Compound & Space group & System & Theory & Remark & Mean radial displacement of the defect's first coordination shell (positive outward) [Å] & Largest displacement magnitude among host-lattice atoms [Å] \\
\hline
Ag6Al & R-3 & neutral Ag_Al, supercell size: 28 atoms & r²SCAN & - & 0.025 & 0.030 \\
MgPb3S4 & R-3m & neutral V_Pb (site 2 of 2), supercell size: 32 atoms & r²SCAN & - & 0.083 & 0.085 \\
HgZn2Se2Te & P3m1 & neutral V_Zn (next to 1 Se and 3 Te), supercell size: 24 atoms & r²SCAN & - & -0.134 & 0.136 \\
Ta2NbWSi8 & P2/m & neutral Nb_Ta (site 2 of 2), supercell size: 24 atoms & r²SCAN & - & 0.000 & 0.002 \\
In6AlP6Sb & R3m & neutral P vacancy (site 1 of 6), 42-atom cell & r²SCAN & - & -0.312 & 0.409 \\
Nb2RhAl3 & P6_3/mmc & neutral Nb_Al, supercell size: 36 atoms & r²SCAN & - & 0.021 & 0.074 \\
AgZn2GaO4 & I-42m & neutral V_Ag, supercell size: 32 atoms & r²SCAN & - & -0.048 & 0.079 \\
Y2Rh5P2 & P4/mmm & neutral P vacancy, 36-atom cell & r²SCAN & - & -0.072 & 0.127 \\
BeZnSeTe & Pmm2 & neutral Be_Te, supercell size: 32 atoms & HSE & - & -0.220 & 0.640 \\
W3ReS4Se4 & Pmm2 & neutral S_Se (site 2 of 2), supercell size: 24 atoms & r2SCAN+rVV10 & - & -0.021 & 0.023 \\
Ga5AlAs5Sb & Pm & neutral Al_Ga (site 1 of 5), supercell size: 24 atoms & r²SCAN & - & 0.000 & 0.011 \\
Pt2Cu & P-1 & neutral V_Pt (site 2 of 4), supercell size: 36 atoms & r²SCAN & - & -0.046 & 0.071 \\
NbWS3Te & Pm & neutral S vacancy (site 2 of 3), 36-atom cell & r2SCAN+D3(BJ) & - & 0.163 & 0.302 \\
YCu2Sb2S2O4 & I4/mmm & neutral V_Sb, supercell size: 44 atoms & r2SCAN+D3(BJ) & - & 0.323 & 0.323 \\
Sc3C2 & P-3m1 & neutral Sc vacancy (3-fold site), 35-atom cell & r²SCAN & - & 0.204 & 0.206 \\
Hf3ZrSb2As2 & P3m1 & neutral V_As (next to 3 Hf and 3 Zr), supercell size: 32 atoms & r²SCAN & - & -0.102 & 0.225 \\
MgZnGa4O8 & R3m & neutral V_Ga (6-fold site), supercell size: 56 atoms & r²SCAN & - & 0.150 & 0.171 \\
NbRu5NiAl5 & I-4m2 & neutral Al vacancy (site 1 of 3), 24-atom cell & r²SCAN & - & -0.017 & 0.046 \\
wurtzite CdTe & P63mc & neutral Te-on-Cd antisite, 36-atom cell & r²SCAN & - & 0.203 & 0.287 \\
MnFe3Ni4 & P2/m & neutral V_Ni (next to 4 Fe, 4 Mn and 4 Ni), supercell size: 32 atoms & r²SCAN & - & -0.029 & 0.099 \\
Ge4Bi3InTe10 & Pm & neutral Ge_Te (site 10 of 10), supercell size: 36 atoms & r2SCAN+rVV10 & - & -0.190 & 0.281 \\
Ga3Al5Sb8 & R3m & neutral Ga vacancy (site 3 of 3), 48-atom cell & r²SCAN & - & -0.250 & 0.263 \\
Si5C & P-3m1 & neutral C vacancy, 36-atom cell & r²SCAN & - & -0.174 & 1.165 \\
Mo3S3Se2Te & P1 & neutral V_Mo (next to 2 S, 2 Se and 2 Te), supercell size: 36 atoms & r2SCAN+D3(BJ) & - & -0.040 & 0.174 \\
Cd2HfSnO6 & R3 & neutral O vacancy (site 2 of 2), 30-atom cell & r²SCAN & doubtful: the cells may differ in a second way, such as a distortion that only some of them made, so their differences needn't come from the stated change & -0.134 & 0.750 \\
RuCo4Ni3 & Pmmm & neutral Ni vacancy (next to 8 Co, 2 Ni and 2 Ru), 32-atom cell & GGA-PBEsol & - & -0.028 & 0.081 \\
Zn4S2SeTe & I-4 & neutral S_Se, supercell size: 32 atoms & r²SCAN & - & -0.084 & 0.085 \\
In5N3P2 & R3m & neutral N vacancy (site 1 of 3), 30-atom cell & r²SCAN & - & 0.034 & 0.184 \\
Fe2RhPd & P4/mmm & neutral Rh_Fe, supercell size: 32 atoms & r²SCAN & - & 0.005 & 0.084 \\
TaNb3Co6Cu2 & Cm & neutral Cu_Nb (next to 10 Co, 2 Cu, 3 Nb and 1 Ta), supercell size: 36 atoms & r²SCAN & - & -0.026 & 0.209 \\
OsGa2 & Fddd & neutral V_Os, supercell size: 36 atoms & r²SCAN & - & -0.027 & 0.098 \\
FePd2Ni5 & Pbam & neutral Fe-on-Ni antisite (site 3 of 3), 32-atom cell & r²SCAN & - & 0.008 & 0.059 \\